Calculated properties

## MgPb2SnSe4 in C2/m, P = 1 GPa
HSE06 results
V/N: 26.2 Å³ per atom

## BaMgPtO3 in C2/m
r²SCAN+rVV10 results
calculated E_gap: 1.31 eV